ordered CaBr1.5Cl0.5 (space group Pm, #6), Cu incorporated on the Ca sublattice (next to 5 Br and 1 Cl), 1 in 8 | DFT-r2SCAN | substitutional energy: 6.36 eV
orthorhombic calcium metagermanate perovskite, S incorporated on the O sublattice (4-fold site), 1 in 24 | DFT-r2SCAN | substitutional energy: 4.82 eV
CaTi2O4-type magnesium aluminium oxide, Sn incorporated on the Mg sublattice, 1 in 6 | DFT (LDA) (remark: doubtful: it includes the strain energy of another functional's geometry) | substitutional energy: 6.25 eV
In2Sr2Zn (space group C2/m, #12), Ga incorporated on the Zn sublattice, 1 in 6 | r2SCAN+D3(BJ) | substitutional energy: -0.52 eV
Al6CoLa (space group P4/mmm, #123), Ge incorporated on the Al sublattice (5-fold site), 1 in 24 | SCAN+rVV10 (remark: doubtful: it includes the strain energy of another functional's geometry) | substitutional energy: -0.73 eV
Hf2MoPt (space group Fm-3m, #225), Ag incorporated on the Pt sublattice, 1 in 8 | optB86b-vdW (remark: doubtful: it includes the strain energy of another functional's geometry) | substitutional energy: 2.50 eV
C3HfNb2W (space group R3m, #160), Zr incorporated on the Nb sublattice (3-fold site), 1 in 14 | r2SCAN+SOC | substitutional energy: 0.02 eV
HgMg2S3 (space group Fdd2, #43), Ga incorporated on the Hg sublattice, 1 in 4 | DFT-PBEsol | substitutional energy: 0.06 eV
In7GaP8 (space group Cm), As substituting for P (site 5 of 8), 1 in 16 | DFT-HSE06 | substitutional energy: -0.02 eV
AuTi2V (space group P4/mmm, #123), Ni incorporated on the Au sublattice, 1 in 8 | DFT-HSE06 | substitutional energy: 0.55 eV
Co5Pt7 (space group Cm, #8), Ir incorporated on the Co sublattice (site 4 of 5), 1 in 15 | DFT-PBEsol | substitutional energy: 0.29 eV
B20 cobalt monosilicide (space group P213, #198), Ag incorporated on the Si sublattice, 1 in 16 | PET-OMat-S (machine-learned potential) | substitutional energy: 2.88 eV
ordered Sn0.5Ge0.5Bi2Te4, Zr incorporated on the Bi sublattice (site 2 of 2) in a sheet, 1 in 8 | DFT-PBEsol | substitutional energy: -1.01 eV
CrRh3 (space group Pm-3m, #221), Fe incorporated on the Cr sublattice, 1 in 8 | DFT-HSE06 (remark: doubtful) | substitutional energy: 0.11 eV
C2CrSc2 (space group C2/m, #12), Lu incorporated on the Sc sublattice (4-fold site), 1 in 12 | DFT-HSE06 | substitutional energy: 0.37 eV
GeSe2 (space group I-42d), Si substituting for Ge, 1 in 16 | DFT-PBEsol | substitutional energy: -0.58 eV